| crystal | symmetry | system | theory | remark | result |
|---|---|---|---|---|---|
| isolated neutral Ge–Lu diatomic system | - | lowest electronic state identified | scalar-relativistic r2SCAN | - | highest occupied orbital energy (1.4 Å apart) -4.07 eV; highest occupied orbital energy (1.5 Å apart) -4.12 eV; highest occupied orbital energy (1.6 Å apart) -4.19 eV; highest occupied orbital energy (1.8 Å apart) -4.41 eV; highest occupied orbital energy (2 Å apart) -4.03 eV; highest occupied orbital energy (2.2 Å apart) -4.14 eV |
| amorphous InGaZnO4 with 6.9×10¹⁴ OH/cm² | - | reaction O-H* + O-SiH(NMe2)2* → (O)2SiH(NMe2)* + HNMe2 (later ligand exchange; following O-H* + SiH(NMe2)3 → O-SiH(NMe2)2* + HNMe2; the grafted Si is bonded to one O of the surface), 1.16 nm² surface cell | RPBE//r2SCAN+rVV10 | not checked against measurements; one patch of a glass that a learned potential made | reaction energy (to the separated products, at the best site found) -0.73 eV |
| wurtzite gallium(III) nitride | P63mc | Na_Ga defect, charge 0, spin 1, about Cs symmetry, nucleus: N with 3 Ga at 1.87 to 1.88 Å and 1 Na at 2.18 Å, 3.64 Å from the atom with the most spin | PBEsol on HSE06 geometries | - | isotropic ¹⁴N hyperfine coupling a 2.15 MHz; axial ¹⁴N hyperfine coupling b (A∥ = a + 2b) 3.15 MHz; quadrupole coupling eQVzz/h of ¹⁴N -1.48 MHz; net spin on the atom (in its Voronoi cell) 0.141 electrons |
| polar o-phase (Pca21) Hf0.5Zr0.5O2 (111) film with 5 layers of metal ions and vacuum on both sides | - | polarized along c, alternating planes of hafnium and zirconium, 4 oxygen per 45 Å² of each face exchanged for 2 fluorine apiece | r2SCAN+rVV10 | not checked against measurements; includes the effect of the field from its faces' net charge | excess energy per surface area (mean of both faces, relative to the crystal and free HF and H2O at 0 K) -0.846 J/m²; energy relative to the bulk monoclinic (P21/c) phase and free HF and H2O at 0 K -200.9 meV per cation; energy change from the bare film (per O replaced by 2 F, taking up HF and giving off H2O, negative if favorable) -1.776 eV |
| an isolated pair of neutral Te and Re atoms | - | lowest electronic state found, spin-unrestricted | scalar-relativistic r2SCAN | - | expectation value of S² (0.9 Å apart) 0.76; expectation value of S² (1 Å apart) 0.76; expectation value of S² (1.1 Å apart) 0.76; expectation value of S² (1.2 Å apart) 0.76; expectation value of S² (1.3 Å apart) 0.75; expectation value of S² (1.4 Å apart) 0.75 |
| bixbyite indium sesquioxide | - | Fe_In defect, 1×10²⁰ cm⁻³ of neutral defects at In(S6) sites, each with 5 unpaired electrons | HSE06 (partly with r2SCAN force constants) + T-matrix and Boltzmann transport | the same calculation in r2SCAN missed its lab check; leaves out scattering by the defect's spin or reorientation | mean phonon-defect scattering rate (0.5 THz) 0.0050 ns⁻¹; mean phonon-defect scattering rate (1 THz) 0.080 ns⁻¹; mean phonon-defect scattering rate (1.5 THz) 0.42 ns⁻¹; mean phonon-defect scattering rate (2 THz) 1.4 ns⁻¹; mean phonon-defect scattering rate (3 THz) 15 ns⁻¹; mean phonon-defect scattering rate (4 THz) 20 ns⁻¹ |
| AbA-BcB-AbA-BcB-AbA-stacked 5-layer WS2 | - | sites labeled bottom to top, uppercase for anions and lowercase for cations | HSE06-D3(BJ) on r2SCAN+rVV10 geometries | not checked against measurements | electrostatic potential step (vacuum above minus below) 0.0 mV; out-of-plane 2D polarization (positive upward) 0.000 pC/m |
| gaseous As(OEt)2⁺ | - | singlet, cation of: diethoxoarsenic | ωB97X-D3(BJ) | - | Hirshfeld charge on the As atom 0.74 e; least positive Hirshfeld charge on one ethoxo ligand 0.12 e; most positive Hirshfeld charge on one ethoxo ligand 0.14 e |
| film of Hf0.5Zr0.5O2 on SiO2-covered Si(001) | - | O atom (bonded to 2 Si at 1.65 to 1.66 Å with an angle of 145°; 1.7 Å from the defect's centre; 0.1 Å into the Si from the Si/SiO2 interface at the channel's upper face) at a Si dangling bond (backed by two Si and one O) (charge 0; spin moment 1 μB; 0.6 Å into the Si from the Si/SiO2 interface at the channel's upper face) in a stack | PBEsol ΔSCF on HSE06 geometries | atoms' shifts narrowly missed their lab check; one small model of the interface; the mean of any spin-split line | core-level O 1s binding-energy shift (relative to the same atom without the defect) -0.12 eV |
| Mo (110), bare | - | bis(acetylacetonato)dioxomolybdenum adsorbed on a full inhibitor layer of (dimethylamino)trimethylsilane (bound by SiMe3(NMe2) → SiC5H14N* + ½ H2; 2.0 per nm²), less one molecule per cell,, 1.54 nm² supercell, gas pressure 10 Pa | transition-state theory on optB88-vdW//r2SCAN+rVV10 | not checked against measurements; its electronic state is in doubt; with estimated vibrations | log10 of the equilibrium fractional coverage by the intact molecule, ignoring reactions (250 °C) 0.0 |
| gaseous Hf(NEt2) | - | name: (diethylamido)hafnium | ωB97X-D3(BJ) | - | zero-point energy 3.779 eV |
| transformation of SiF2(OSiH3)2 plus H2O into SiH3(OH) plus SiF2(OH)(OSiH3) under aqueous conditions | - | 1 mol dm⁻³ in pure water, undissociated forms, no explicit solvent | LC-ωPBE-D3(BJ)/SMD//B3LYP-D4 | checked against only a few measurements | Gibbs energy of reaction at 25 °C 9.4 kJ/mol |
| H-covered diamond(111) | - | reaction H* → H(g) (desorption of a radical) at a surface C atom, 0.88 nm² surface cell | r2SCAN+rVV10 | not checked against measurements | desorption energy 4.40 eV |
| (10-10) 180° domain wall in wurtzite MgS | - | zigzag domain wall with the IDB* atomic structure | PBEsol | not checked against measurements | wall energy 80.3 mJ/m²; barrier for the whole wall to move one step 173.1 mJ/m²; change in polarization across the wall 108.2 μC/cm² |
| reaction RhF4(a) → RhF3(a) + F(a) on RhSi(011) in the MnP structure with Si termination (axes b < a < c) | - | - | harmonic transition-state theory on RPBE//rev-vdW-DF2 | the saddle is mainly another motion than the bond's breaking; further bonds break past the saddle | log10 of the forward rate constant in s⁻¹ (200 °C) 11.9; log10 of the forward rate constant in s⁻¹ (300 °C) 11.9; log10 of the forward rate constant in s⁻¹ (400 °C) 12.0; log10 of the backward rate constant in s⁻¹ (300 °C, per site at unit coverages) -2.0 |
| gaseous Mo(cod)⁻ | - | doublet, anion of: (1,5-cyclooctadiene)molybdenum | ωB97X-D3(BJ) | a ground state's spin is unsure | Hirshfeld charge on the Mo atom -0.03 e; Hirshfeld charge on the 1,5-cyclooctadiene ligand -0.97 e; Hirshfeld spin population on the Mo atom 0.96; Hirshfeld spin population on the 1,5-cyclooctadiene ligand 0.04 |
| Si-Si oxidation step for Si in HCl/H2O2/H2O solution (cluster model: Si(SiH3)(OH)2-SiH3) | - | 3 additional explicit water molecules, 1 M preassociated etchant, stepwise oxidation | ωB97M-V/SMD//B3LYP-D4 | this method missed its lab check | Gibbs energy of the reactant complex relative to the separated reactants (25 °C) 11.8 kJ/mol; Gibbs energy of the intermediate relative to the separated reactants (adduct, 25 °C) 54.4 kJ/mol; Gibbs energy of the second transition state relative to the separated reactants (Si-O forms, Si-Si breaks, O-O breaks and H transfer, 25 °C) 89.1 kJ/mol; Gibbs energy of the product complex relative to the separated reactants (25 °C) -541.8 kJ/mol |
| diamond cubic Si | Fd-3m | Ga migration by the interstitial mechanism, path: the lowest for long-range travel, charge +1 | HSE06 | - | migration barrier 1.37 eV |
| bare Au(111) | - | ordered monolayer of the thiol C8H18S (R-SH → RS* + ½ H2, R = octyl), 5.49 molecules per nm², 2 per cell | r2SCAN+rVV10 on rev-vdW-DF2 geometries | not checked against measurements; without the metal adatoms that real thiolates bind; without the herringbone reconstruction | reaction energy per molecule (from the uncoated surface and the gas, negative if favourable) -1.10 eV |
| a free-standing (111) film of 5 cation layers cut from polar orthorhombic (Pca21) HfO2 | - | polar axis c, with 1 H2O taken up on each face and 1 × (H⁺ taken off on the positive face and H⁺ added on the negative face) per 45 Å² cell | r2SCAN+rVV10 | not checked against measurements | mean bond length of OH bound to 2 cations (at the polarization's negative face) 2.14 Å; mean Bader charge of OH bound to 2 cations (at the polarization's negative face) -0.69 e |
| interstitial H near the a-Al2O3/a-SiO2 interface | - | distance to interface 2 = 1.5 Å, in a-SiO2, CN(O) = 1 at q = +1, CN(Al) = 1 at q = -1 | TASK | one site in one model; a metastable level in HSE06; its depth differs with its charge; the same calculation in HSE06 missed its lab check | transition level above valence band of amorphous Al2O3 (0/-1) 0.87 eV |
| aqueous oxidation of the Si-Si bond of SiH2(OH)-SiH2CH3 (a cluster model of carbon-doped silicon) by peracetic acid | - | 3 extra explicit H2O, [etchant] = 1 M, multistep oxidation pathway | LC-ωPBE-D3(BJ)/SMD//B3LYP-D4 | this method missed its lab check; in ωB97M-V/SMD it lies below a neighboring minimum, so is no barrier from that side | Gibbs energy of the first transition state relative to the separated reactants (Si-O forms and 2 H transfers, 25 °C) 69.6 kJ/mol; Gibbs energy of the second transition state relative to the separated reactants (2 H transfers, 25 °C) 69.0 kJ/mol |
| H2O* on Al/Sc-terminated Al3Sc(111) | - | - | rev-vdW-DF2 | - | zero-point energy change on adsorption 0.06 eV; net Bader charge on the adsorbate -0.04 e; work function change on adsorption (one adsorbate per 1.16 nm²) -0.45 eV; highest harmonic wavenumber of the adsorbate 3664 cm-1 |
| α-cristobalite SiO2(101) with 4.9 Cl per nm² | - | reaction Ru(tmm)(CO)3 → Ru(tmm)(CO)2* + CO (Ru(tmm)(CO)3 = tricarbonyl(trimethylenemethane)ruthenium), 1.63 nm² cell, gas at 10 Pa | transition-state theory on optB88-vdW//r2SCAN+rVV10 | r2SCAN+rVV10 missed its lab check on sticking probabilities | Arrhenius activation energy of the reaction from the adsorbed state (250 °C) 1.72 eV; log10 of the rate constant of the reaction from the adsorbed state in s⁻¹ (250 °C) -2.3; log10 of the reverse rate constant in s⁻¹ (250 °C) 10.6; log10 of the reaction probability per collision (250 °C) -14.8 |